Calculated properties

Compound  Symmetry  Theory  Volume [Å3/atom]
trigonal RuTi₂O₆  #149  r²SCAN  10.3